single Ru atom on freestanding 1H-NbS₂ monolayer with one S vacancy in the top S layer was studied in rev-vdW-DF2 (remark: not checked against measurements; a trap on the path costs more to leave; from below, a trap on the path costs more to leave), where its barrier to pass through the sheet from where it lands (from above) equals 1.62 eV and its barrier to pass through the sheet from where it lands (from below) equals 1.43 eV.
Ta single atom + V_S(top) in free-standing 1T-ZrS₂ monolayer was studied in HSE06+rVV10 on r²SCAN+rVV10 geometries (remark: not checked against measurements; may not be converged; a trap on the path costs more to leave), where its barrier to pass through the sheet from where it lands (from above) equals 1.54 eV and its barrier to pass through the sheet from where it lands (from below) equals 2.42 eV.
one Ni atom on free-standing monolayer 1H-WS2 with two S vacancies, one in each face and as close as they can be was studied in HSE06+rVV10 on r²SCAN+rVV10 geometries (remark: not checked against measurements), where its barrier to pass through the sheet from where it lands equals 3.06 eV.
Within RPBE on r²SCAN+rVV10 geometries, a single Cr adatom on suspended graphene with one C vacancy, biaxially stretched by 2% (remark: not checked against measurements) is found to have a barrier to pass through the sheet from where it lands of 2.91 eV.
Within HSE06+rVV10 on r²SCAN+rVV10 geometries, isolated Ru atom on free-standing monolayer h-BN with a four-atom hole (one N and its 3 neighbours) passivated by one H on each of its 6 rim atoms (remark: not checked against measurements; assumes that the spin changes freely) is found to have a barrier to pass through the sheet from where it lands of 0.97 eV.
Within rev-vdW-DF2 on r²SCAN+rVV10 geometries, free-standing defect-free H-phase MoS₂ monolayer with one Cu adatom, at 2% biaxial tensile strain (remark: not checked against measurements) is found to have a barrier to pass through the sheet from where it lands of 3.26 eV.
single Cr atom on freestanding monolayer 1H-MoTe₂ with a V_Mo defect was studied in r²SCAN+rVV10 (remark: not checked against measurements; a trap on the path costs more to leave; leaving the opening costs more), where its barrier to pass through the sheet from where it lands equals 0.12 eV.
one Fe atom on suspended single-layer 1H-NbS₂ with two vertically aligned S vacancies, one per face was studied in RPBE on rev-vdW-DF2 geometries (remark: not checked against measurements; assumes that the spin changes freely), where its barrier to pass through the sheet from where it lands equals 1.74 eV.
Within RPBE on r²SCAN+rVV10 geometries, Ru single atom + V_S(top) in free-standing 1T-SnS₂ monolayer (remark: not checked against measurements; from below, a trap on the path costs more to leave) is found to have a barrier to pass through the sheet from where it lands (from above) of 2.02 eV and a barrier to pass through the sheet from where it lands (from below) of 1.75 eV.
single Sb atom on freestanding 1H-TaS₂ monolayer with one S vacancy in the top S layer was studied in rev-vdW-DF2 (remark: not checked against measurements), where its barrier to pass through the sheet from where it lands (from above) equals 3.98 eV and its barrier to pass through the sheet from where it lands (from below) equals 2.88 eV.
Within HSE06+rVV10 on r²SCAN+rVV10 geometries, single V atom on suspended graphene with a hexavacancy (one C6 ring missing) whose 6 rim atoms are each saturated with one H (remark: not checked against measurements) is found to have a barrier to pass through the sheet from where it lands of 1.48 eV.
Within HSE06+rVV10 on r²SCAN+rVV10 geometries, isolated Ti atom on free-standing monolayer h-BN with a four-atom hole (one N and its 3 neighbours) passivated by one H on each of its 6 rim atoms (remark: not checked against measurements) is found to have a barrier to pass through the sheet from where it lands of 1.18 eV.
one Pb atom on suspended single-layer 1H-MoS₂ with two vertically aligned S vacancies, one per face was studied in HSE06+rVV10 on r²SCAN+rVV10 geometries (remark: not checked against measurements), where its barrier to pass through the sheet from where it lands equals 3.90 eV.
single lithium atom on free-standing graphene with a V6 hexavacancy (one ring) was studied in r²SCAN+rVV10 (remark: not checked against measurements; the atom falls into the opening, which then holds it; leaving the opening costs more), where its barrier to pass through the sheet from where it lands equals 0.00 eV.
Within rev-vdW-DF2 on r²SCAN+rVV10 geometries, one Mo atom on free-standing monolayer 1H-WS2 with a vacancy of one W and three of its S neighbours (cut from the upper face) (remark: not checked against measurements; the top is a crossing of two electronic states; assumes that the spin changes freely; leaving the opening costs more) is found to have a barrier to pass through the sheet from where it lands (from above) of 0.13 eV, a barrier to pass through the sheet from where it lands (from below) of 0.97 eV and a barrier to pass through the sheet from its deepest site of 0.99 eV.
Within RPBE on r²SCAN+rVV10 geometries, one Pd atom on unsupported monolayer 1H-MoS₂ with a 21.8° tilt boundary of pentagon-heptagon pairs, Mo-Mo bonded (remark: not checked against measurements) is found to have a barrier to pass through the sheet from where it lands of 2.26 eV.
Within HSE06+rVV10 on r²SCAN+rVV10 geometries, Pd single atom + V_Se(top) in free-standing 1T-HfSe₂ monolayer (remark: not checked against measurements) is found to have a barrier to pass through the sheet from where it lands (from above) of 1.88 eV and a barrier to pass through the sheet from where it lands (from below) of 0.52 eV.
Within rev-vdW-DF2 on r²SCAN+rVV10 geometries, single K atom on freestanding monolayer 1H-MoSe₂ with a V_Mo defect (remark: not checked against measurements; assumes that the spin changes freely) is found to have a barrier to pass through the sheet from where it lands of 2.35 eV.
isolated tungsten atom on a free-standing hexagonal BN monolayer with a divacancy was studied in rev-vdW-DF2 on r²SCAN+rVV10 geometries (remark: not checked against measurements; assumes that the spin changes freely; leaving the opening costs more), where its barrier to pass through the sheet from where it lands equals 0.89 eV.
Within RPBE on r²SCAN+rVV10 geometries, an isolated Na atom on unsupported graphene with a tetravacancy centred on one C site, its three neighbours also missing (remark: not checked against measurements; leaving the opening costs more) is found to have a barrier to pass through the sheet from where it lands of 1.04 eV.
single Sn atom on freestanding pristine monolayer 1T-PtS₂ was studied in RPBE on r²SCAN+rVV10 geometries (remark: not checked against measurements; a trap on the path costs more to leave), where its barrier to pass through the sheet from where it lands equals 2.66 eV.
Ru adatom on substrate-free graphene with a V2 (divacancy) defect was studied in r²SCAN+rVV10 (remark: not checked against measurements; leaving the opening costs more), where its barrier to pass through the sheet from where it lands equals 1.41 eV.
Cu single atom + V_Se(top) in free-standing 1T-PtSe₂ monolayer was studied in r²SCAN+rVV10 (remark: not checked against measurements; the highest hop lies on one face, not in the crossing), where its barrier to pass through the sheet from where it lands (from above) equals 1.71 eV and its barrier to pass through the sheet from where it lands (from below) equals 0.93 eV.
single Ni adatom on a free-standing pristine 1H-WSe₂ monolayer was studied in HSE06+rVV10 on r²SCAN+rVV10 geometries (remark: not checked against measurements), where its barrier to pass through the sheet from where it lands equals 1.49 eV.
a single Al adatom on suspended single-layer 1H-MoS₂ containing one S vacancy in its upper face, at 6% biaxial tension was studied in r²SCAN+rVV10 (remark: not checked against measurements; from below, a trap on the path costs more to leave; assumes that the spin changes freely), where its barrier to pass through the sheet from where it lands (from above) equals 2.08 eV and its barrier to pass through the sheet from where it lands (from below) equals 0.96 eV.
one Cr atom on free-standing monolayer h-BN with a four-atom hole (one N and its three neighbours) whose 6 rim atoms are replaced by O was studied in rev-vdW-DF2 on r²SCAN+rVV10 geometries (remark: not checked against measurements), where its barrier to pass through the sheet from where it lands equals 0.46 eV.
Within rev-vdW-DF2 on r²SCAN+rVV10 geometries, single Sr atom on freestanding 1H-WS₂ monolayer with one S vacancy in the top S layer (remark: not checked against measurements; assumes that the spin changes freely) is found to have a barrier to pass through the sheet from where it lands (from above) of 9.92 eV and a barrier to pass through the sheet from where it lands (from below) of 8.53 eV.
Within r²SCAN+rVV10, one Mn atom on free-standing graphene with a 21.8° tilt boundary of pentagons and heptagons (remark: not checked against measurements; assumes that the spin changes freely) is found to have a barrier to pass through the sheet from where it lands of 5.19 eV.
one Li atom on suspended single-layer 1H-WSe₂ with two vertically aligned Se vacancies, one per face was studied in rev-vdW-DF2 on r²SCAN+rVV10 geometries (remark: not checked against measurements; the path crosses beside the opening), where its barrier to pass through the sheet from where it lands equals 3.41 eV.
single Pt atom on suspended graphene with a hexavacancy (one C6 ring missing) whose 6 rim atoms are each saturated with one H was studied in HSE06+rVV10 on r²SCAN+rVV10 geometries (remark: not checked against measurements), where its barrier to pass through the sheet from where it lands equals 1.27 eV.
one Sn atom on free-standing graphene with a divacancy rebuilt as three pentagons and three heptagons was studied in rev-vdW-DF2 on r²SCAN+rVV10 geometries (remark: not checked against measurements), where its barrier to pass through the sheet from where it lands equals 7.43 eV.
Within rev-vdW-DF2 on r²SCAN+rVV10 geometries, one Mg atom on free-standing monolayer h-BN with a four-atom hole (one B and its three neighbours) (remark: not checked against measurements; assumes that the spin changes freely) is found to have a barrier to pass through the sheet from where it lands of 1.01 eV.